{"compound": "AlSc", "space_group": "Pm-3m, #221", "system": "iridium impurity atoms dissolved, chemical potentials bounded by the elemental phases or spontaneous vacancy formation, competing compounds not considered", "method": "PBEsol on r2SCAN geometries", "remark": "the same calculation in r2SCAN missed its lab check; may not be converged with the cell's size; this route is in doubt", "equilibrium activation energy Q for diffusion via Sc vacancies in the Sc-rich limit, measured from its lowest-energy site [eV]": 4.47, "Q (V_Sc mechanism, equilibrium, Al-rich, from the most stable site) [eV]": 1.67}